DFT results

Crystal	Space group	System	Method	Remark	Isotropic ¹³⁹La hyperfine coupling a [MHz]	Axial ¹³⁹La hyperfine coupling b (A∥ = a + 2b) [MHz]
hexagonal La2O3	P-3m1	Al on La's site next to N on O's site, charge +2, spin 1/2, on the O site with 4 La at a mean 2.39 Å, about C1 symmetry, nucleus: La with 7 O at 2.33 to 2.82 Å and 1 N at 2.88 Å, 2.88 Å from the atom with the most spin	r²SCAN on HSE06 geometries	the isotropic part lacks core polarization	-14.2	4.28